First-principles data

ωB97M-V/SMD//B3LYP-D4 predicts that the aqueous cleavage of the Si-N bond of Si(NH2)3-NHSi(CH3)3 (a cluster model of SiCN) by H3PO4 (3 further explicit waters, etchant at 1 mol/L, associative path) (remark: this method missed its lab check; the change with temperature is unreliable; probably overstates the barrier, as another protonated group would leave first; ωB97M-V's Si-N barriers are far below those from measured etch rates) has an overall free-energy barrier ΔG‡ (80 °C, largest climb from the reactants or any earlier minimum) of 43.3 kJ mol⁻¹, a log10 k (Eyring, per bond, k in s⁻¹, 80 °C, 1 M etchant) of 6.5, an overall free-energy barrier ΔG‡ (160 °C, largest climb from the reactants or any earlier minimum) of 41.7 kJ mol⁻¹ and a log10 k (Eyring, per bond, k in s⁻¹, 160 °C, 1 M etchant) of 7.9.
ωB97M-V/SMD//B3LYP-D4 predicts that the aqueous cleavage of the Ge-Si bond of Ge(SiH3)3-SiH3 (a cluster model of SiGe) by F⁻ (3 further explicit waters, etchant at 1 mol/L, direct path with no adduct) (remark: this method missed its lab check; the change with temperature is unreliable; ωB97M-V's barriers for Ge and SiGe are far above those from measured etch rates) has an overall free-energy barrier ΔG‡ (80 °C, largest climb from the reactants or any earlier minimum) of 192.4 kJ mol⁻¹ and a log10 k (Eyring, per bond, k in s⁻¹, 80 °C, 1 M etchant) of -15.6.
ωB97M-V/SMD//B3LYP-D4 gives the aqueous cleavage of the Si-N bond of SiH-NH at a corner of the cage Si4(NH)6, whose other corners bear H (a cluster model of silicon nitride) by HF2⁻ (3 further explicit waters, etchant at 1 mol/L, associative path) (remark: this method missed its lab check; the change with temperature is unreliable; ωB97M-V's Si-N barriers are far below those from measured etch rates) an overall free-energy barrier ΔG‡ (80 °C, largest climb from the reactants or any earlier minimum) of 43.8 kJ mol⁻¹ and a log10 k (Eyring, per bond, k in s⁻¹, 80 °C, 1 M etchant) of 6.4.
ωB97M-V/SMD//B3LYP-D4 predicts that the aqueous cleavage of the Si-N bond of Si(OH)3-NHSiH3 (a cluster model of silicon nitride) by F⁻ (3 further explicit waters, etchant at 1 mol/L, associative path) (remark: this method missed its lab check; the change with temperature is unreliable; ωB97M-V's Si-N barriers are far below those from measured etch rates) has an overall free-energy barrier ΔG‡ (80 °C, largest climb from the reactants or any earlier minimum) of 77.9 kJ mol⁻¹ and a log10 k (Eyring, per bond, k in s⁻¹, 80 °C, 1 M etchant) of 1.3.
ωB97M-V/SMD//B3LYP-D4 predicts that the aqueous oxidation of the Si-Si bond of Si(SiH3)(PH2)(OH)-SiH3 (a cluster model of silicon with phosphorus) by HO2⁻ (stepwise oxidative pathway, 1 M etchant, 3 added explicit waters) (remark: this method missed its lab check; the change with temperature is unreliable) has an overall free-energy barrier ΔG‡ (80 °C, largest climb from the reactants or any earlier minimum) of 37.8 kJ mol⁻¹ and a log10 k (Eyring, per bond, k in s⁻¹, 80 °C, 1 M etchant) of 7.3.
ωB97M-V/SMD//B3LYP-D4 gives aqueous-phase Si–N bond breaking by H3PO4 in silicon nitride modeled by the Si(NH2)3-N(SiH3)2 cluster (3 extra explicit H2O, [etchant] = 1 M, associative pathway) (remark: this method missed its lab check; the change with temperature is unreliable; probably overstates the barrier, as another protonated group would leave first; ωB97M-V's Si-N barriers are far below those from measured etch rates) an overall free-energy barrier ΔG‡ (80 °C, largest climb from the reactants or any earlier minimum) of 74.6 kJ mol⁻¹, a log10 k (Eyring, per bond, k in s⁻¹, 80 °C, 1 M etchant) of 1.8, an overall free-energy barrier ΔG‡ (160 °C, largest climb from the reactants or any earlier minimum) of 76.9 kJ mol⁻¹ and a log10 k (Eyring, per bond, k in s⁻¹, 160 °C, 1 M etchant) of 3.7.
ωB97M-V/SMD//B3LYP-D4 predicts that Si–O bond cleavage in Si(OH)3-OSn(OH)3 (tin silicate cluster model) by HF in aqueous solution (3 extra explicit H2O, [etchant] = 1 M, associative pathway) (remark: this method missed its lab check; the change with temperature is unreliable; the metal has fewer neighbors than in many solids, so may react far more easily than its film; the metal may hold too few waters; forms with a further bridge, which can be much lower, were left out) has an overall free-energy barrier ΔG‡ (80 °C, largest climb from the reactants or any earlier minimum) of 57.6 kJ mol⁻¹ and a log10 k (Eyring, per bond, k in s⁻¹, 80 °C, 1 M etchant) of 4.3.
ωB97M-V/SMD//B3LYP-D4 gives the aqueous cleavage of the Si-N bond of SiF3-NHSiH3 (a cluster model of silicon nitride) by water (helped by NH4⁺) (3 extra explicit H2O, [etchant] = 1 M, associative pathway) (remark: this method missed its lab check; the change with temperature is unreliable; ωB97M-V's Si-N barriers are far below those from measured etch rates) an overall free-energy barrier ΔG‡ (80 °C, largest climb from the reactants or any earlier minimum) of 41.7 kJ mol⁻¹ and a log10 k (Eyring, per bond, k in s⁻¹, 80 °C, 1 M etchant) of 6.7.